DFT results

HSE06 predicts that Zr on the Be site (ZrBe) in wurtzite beryllium oxide (space group P6₃mc) has a shortest Zr–O separation, defect charge -1 of 2.03 Å, a displacement of Zr from the lattice site in charge state -1 of 0.51 Å, a shortest Zr–O separation, defect charge -2 of 2.05 Å, a displacement of Zr from the lattice site in charge state -2 of 0.54 Å, a shortest Zr–O separation, defect charge -4 of 2.02 Å and a displacement of Zr from the lattice site in charge state -4 of 0.38 Å. r2SCAN predicts that Zr on the Hf site (ZrHf) in baddeleyite-type hafnium oxide has a shortest Zr–O separation, defect charge -1 of 2.10 Å, a displacement of Zr from the lattice site in charge state -1 of 0.05 Å, a shortest Zr–O separation, defect charge -2 of 2.11 Å and a displacement of Zr from the lattice site in charge state -2 of 0.15 Å. HSE06 predicts that Zr on the Pb site (ZrPb) in tetragonal lead titanate (space group P4mm) has a shortest Zr–O separation, defect charge +2 of 2.14 Å, a displacement of Zr from the lattice site in charge state +2 of 0.28 Å, a shortest Zr–O separation, defect charge +1 of 2.16 Å and a displacement of Zr from the lattice site in charge state +1 of 0.28 Å. DD-RSH-CAM gives Zr on the Y site (ZrY) in rhombohedral yttrium oxyfluoride a shortest Zr–O separation, defect charge -2 of 2.21 Å, a displacement of Zr from the lattice site in charge state -2 of 0.32 Å, a shortest Zr–O separation, defect charge -3 of 2.07 Å and a displacement of Zr from the lattice site in charge state -3 of 0.35 Å. r2SCAN predicts that Zr on Sn's site in rutile SnO2 (space group P42/mnm) (remark: this charge state isn't settled) has a shortest Zr–O separation, defect charge +1 of 1.99 Å and a displacement of Zr from the lattice site in charge state +1 of 0.22 Å. DD-RSH-CAM gives Zr on Ti's site in cubic SrTiO3 (space group Pm-3m) (remark: this charge state isn't settled) a shortest Zr–O separation, defect charge +2 of 1.94 Å, a displacement of Zr from the lattice site in charge state +2 of 0.21 Å, a shortest Zr–O separation, defect charge +1 of 2.04 Å, a displacement of Zr from the lattice site in charge state +1 of 0.03 Å, a shortest Zr–O separation, defect charge 0 of 2.04 Å and a displacement of Zr from the lattice site in charge state 0 of 0.00 Å. HSE06 gives Zr on the Y site (ZrY) in cubic yttrium oxide (space group Ia3̄) (at the 8a Wyckoff position with 6 O nearest neighbours, average distance 2.28 Å) a shortest Zr–O separation, defect charge +1 of 2.13 Å, a displacement of Zr from the lattice site in charge state +1 of 0.00 Å, a shortest Zr–O separation, defect charge 0 of 2.16 Å, a displacement of Zr from the lattice site in charge state 0 of 0.17 Å, a shortest Zr–O separation, defect charge -1 of 2.14 Å and a displacement of Zr from the lattice site in charge state -1 of 0.31 Å. DD-RSH-CAM gives Zr on the Si site (ZrSi) in α-quartz silica a shortest Zr–O separation, defect charge -2 of 1.91 Å and a displacement of Zr from the lattice site in charge state -2 of 0.57 Å.